- HfMoZrCN$_2$ (Cmcm, orthorhombic): PBEsol volume per atom 11.3 Å³/atom
- MgCd$_2$ZnS$_4$ (P$\bar{4}$2m, tetragonal): PET-OMat-S+D3(BJ) (machine-learned potential) volume per atom 22.9 Å³/atom
- NbMo$_2$Si$_6$ (C222, orthorhombic), +1% equibiaxial strain in (001): SevenNet-0 (machine-learned potential) volume per atom 14.1 Å³/atom
- Nb$_3$Ru (Fm$\bar{3}$m, cubic): PBEsol volume per atom 16.2 Å³/atom
- In$_3$Al$_3$Sb$_2$As$_4$ (P3m1, trigonal), under 1 GPa: PET-OMAD-S+D3(BJ) (machine-learned potential) volume per atom 26.3 Å³/atom
- Nb$_{10}$ReNi (I4/mmm, tetragonal): LDA volume per atom 16.4 Å³/atom
- Sc3TiRh2 (P4mm): PET-OMat-S (machine-learned potential) volume per atom 18.7 Å³/atom
- SrPdAg4 (P-6m2): optB86b-vdW volume per atom 20.6 Å³/atom